Simulation summary

Within PBEsol on HSE06 geometries, La on Zr's site next to Nb on Zr's site in monoclinic ZrO2 (space group P21/c) (charge +1, spin 1/2, about C1 symmetry, nucleus: Zr with 7 O at 2.03 to 2.26 Å, 2.26 Å from the atom with the most spin) (remark: a lower, rearranged state exists; the isotropic part is numerically unsure by about 3 MHz; the isotropic part lacks core polarization) is found to have an isotropic ⁹¹Zr HFCC of 4.44 MHz.